## Ca2BiAs in P4/mmm, Pb substituting for Bi, 1 in 8
DFT-PBEsol results
electronic DOS in a window of about ±0.4 eV centered on the Fermi energy: 0.412 states/eV per atom

## hcp Ag
DFT (LDA) results
electronic DOS in a window of about ±0.4 eV centered on the Fermi energy: 0.288 states/eV per atom

## HfZrPdS6 in P1, #1
PET-MAD-S 1.6 (machine-learned potential) results
Voigt–Reuss–Hill shear modulus: 19.92 GPa
E_Hill: 48.30 GPa
highest zone-center phonon frequency of the computed cell: 475.0 cm⁻¹
mixing enthalpy with respect to P-1 Zr2PdS6 and P-1 Hf2PdS6: 0.069 meV atom⁻¹
ν_VRH: 0.212
speed of sound (longitudinal, polycrystalline): 3.389 km s⁻¹

## CaRu2BGe2 in P4/mmm, #123, neutral Ca_Ru defect, simulation box of 24 atoms
DFT-PBEsol results
electronic DOS in a window of about ±0.4 eV centered on the Fermi energy: 0.321 states/eV per atom